DFT results

Compound, System, Method, Remark, Result
hydroxylated α-Al2O3(0001) with a bridging OH density of 15.3 nm⁻², "band of the symmetric Si-C stretch of CH3 bonded to Si (one mode per cell) at the reacting site after the step O-H* + SiMe2(NMe2)2 → O-SiMe2(NMe2)* + HNMe2, 1.4 nm² surface cell", rev-vdW-DF2, such values missed their lab check in r2SCAN+rVV10; the product may have lower forms, harmonic wavenumber 663 cm-1
non-crystalline In–Ga–Zn oxide with [In]:[Ga]:[Zn] = 10:1:1, "In atom (bonded to 5 O; 3.34 Å from the defect) at an O vacancy with one H 3.1 Å away (charge -1; as H on metal; the missing O was bonded to 4 In; the metals nearest to the vacant site are In at 1.7 Å, In at 1.9 Å, In at 2.2 Å, In at 3.1 Å and In at 3.7 Å)", HSE06 on r2SCAN geometries, "such values missed their lab check, which had only other elements; a learned potential made the glass; it may ionize in a larger cell; metals trap two of the electrons, and in HSE06 such forms are almost never as stable as charge +1", quadrupole coupling C_Q of ¹¹⁵In -226 MHz
"bare CoSi2(111), ending in a Si-Co-Si trilayer", "ordered monolayer of the thiol C12H26S (R-SH → RS* + ½ H2, R = dodecyl), 3.28 molecules per nm², 2 per cell", optB88-vdW on rev-vdW-DF2 geometries, not checked against measurements, "reaction energy per molecule (from the uncoated surface and the gas, negative if favourable) -2.60 eV"
"indium gallium oxide (amorphous, 1 In per 5 Ga)", "H atom (of a hydroxyl; nearest O at 0.981 and 1.86 Å; its O has Ga at 2.00 Å (which has 5 O), In at 2.23 Å (6 O), Ga at 2.26 Å (6 O)) at interstitial H (charge +1; as a hydroxyl; nearest metals Ga at 2.4 Å, Ga at 2.6 Å, Ga at 2.7 Å, In at 2.8 Å and In at 2.9 Å)", LAK on r2SCAN geometries, "such values missed their lab check, which had only other elements; a learned potential made the glass", quadrupole coupling C_Q of ²H 0.240 MHz; field-gradient asymmetry η 0.04